{"formula": "W substituting for Ni at the Σ3 (111)[1-10] symmetric tilt grain boundary in CsCl-type NiAl", "case": "areal solute density 1.76 atoms/nm²", "xc": "r2SCAN meta-GGA", "remark": "not checked against measurements", "E_seg (best site, relative to the matching site in bulk NiAl, negative if bound) [eV]": -0.38}